DFT results

TASK on r²SCAN geometries gives hexagonal SiC (4H, P6₃mc) containing 7.6×10²⁰ P atoms/cm³ in place of 1.56% of the Si atoms (neutral dopant in a periodic supercell, quasi-cubic site with 4 C neighbors, undoped r2SCAN lattice parameters, 3m site symmetry, without SOC) (remark: the same calculation in HSE06 missed its lab check; another form is close in energy, and other methods may prefer it) an optical effective mass for E ∥ c (pure host, rigid bands, equal electron count) of 0.497 m_e and a basal-plane (⊥ c) electron conductivity mass of the pristine host under equivalent rigid-band n-type doping of 0.373 m_e. HSE06 on r²SCAN geometries predicts that InGaZnO4:La (R3m, 25% substitution on the Zn site, [La] = 3.1×10²¹ cm⁻³) (layered Ga/Zn ordering, periodically repeated neutral impurities, r2SCAN lattice of the pure host crystal, spin-orbit coupling not included) (remark: this method missed its lab check) has an optical effective mass for E ∥ c (pure host, rigid bands, equal electron count) of 1.05 m_e and a basal-plane (⊥ c) electron conductivity mass of the pristine host under equivalent rigid-band n-type doping of 0.532 m_e. DFT (r2SCAN) predicts that P-4m2 Si3Ge doped with 1.5×10²¹ cm⁻³ Sb (4.17% of the Si sites) (ordered alloy, periodic array of neutral dopants, site beside 2 Si and 2 Ge, at the undoped r2SCAN lattice, site symmetry mm2, no spin-orbit coupling) (remark: the same calculation in HSE06 missed its lab check; another form is close in energy, and other methods may prefer it) has an optical effective mass for E ∥ c (pure host, rigid bands, equal electron count) of 0.491 m_e and a basal-plane (⊥ c) electron conductivity mass of the pristine host under equivalent rigid-band n-type doping of 0.447 m_e. HSE06 on r²SCAN geometries predicts that P-4m2 Si3Ge with 7.5×10²⁰ B atoms/cm³ occupying 2.08% of the Si positions (ordered alloy, periodic array of neutral dopants, site beside 4 Si, at the undoped r2SCAN lattice, site symmetry -42m, no spin-orbit coupling) (remark: this method missed its lab check; another form is close in energy, and other methods may prefer it) has a m*_opt along c (rigid-band model of the undoped host at the same hole density) of 0.347 m_e and an optical effective mass perpendicular to the c axis of the undoped host in the rigid-band approximation at the same hole concentration of 0.349 m_e. DFT (r2SCAN) predicts that the P42/mnm phase of SnO2 containing 1.7×10²¹ antimony atoms per cm³ in place of 6.25% of its tin atoms (periodically repeated neutral dopants, lattice constants fixed at the undoped r2SCAN values, no SOC) (remark: the same calculation in HSE06 missed its lab check) has an optical effective mass for E ∥ c (pure host, rigid bands, equal electron count) of 0.399 m_e and a basal-plane (⊥ c) electron conductivity mass of the pristine host under equivalent rigid-band n-type doping of 0.489 m_e. TASK on r²SCAN+rVV10 geometries gives 2H-MoSe2 (P63/mmc) with Nb on 2% of the Mo sites (3.2×10²⁰ cm⁻³) (bulk layered crystal, periodic array of neutral dopants, at the undoped r2SCAN+rVV10 lattice, no spin-orbit coupling) (remark: the same calculation in HSE06 missed its lab check) a m*_opt along c (rigid-band model of the undoped host at the same hole density) of 1.13 m_e and an optical effective mass perpendicular to the c axis of the undoped host in the rigid-band approximation at the same hole concentration of 0.826 m_e. LAK on r²SCAN geometries gives Si3Ge (P-4m2) containing 1.5×10²¹ cm⁻³ of substitutional P_Si (4.17% of the Si sublattice) (ordered alloy, periodic array of neutral dopants, site beside 4 Si, at the undoped r2SCAN lattice, site symmetry -42m, no spin-orbit coupling) (remark: the same calculation in HSE06 missed its lab check; another form is close in energy, and other methods may prefer it) an optical effective mass for E ∥ c (pure host, rigid bands, equal electron count) of 0.508 m_e and a basal-plane (⊥ c) electron conductivity mass of the pristine host under equivalent rigid-band n-type doping of 0.457 m_e. DFT (r2SCAN) predicts that InGaZnO4:Nb (R3m, 11.1% substitution on the Zn site, [Nb] = 1.4×10²¹ cm⁻³) (layered Ga/Zn ordering, periodically repeated neutral impurities, r2SCAN lattice of the pure host crystal, spin-orbit coupling not included) (remark: the same calculation in HSE06 missed its lab check) has an optical effective mass for E ∥ c (pure host, rigid bands, equal electron count) of 0.519 m_e and a basal-plane (⊥ c) electron conductivity mass of the pristine host under equivalent rigid-band n-type doping of 0.444 m_e.